Calculated properties

As3Co2Ni2P (Pmm2) (P = 20 GPa) was studied in r²SCAN, where its D(E) averaged from about 0.2 eV below to about 0.2 eV above EF equals 0.510 states/eV per atom.

GeS (P63/mmc) was studied in GGA-PBEsol, where its D(E) averaged from about 0.2 eV below to about 0.2 eV above EF equals 0.143 states/eV per atom.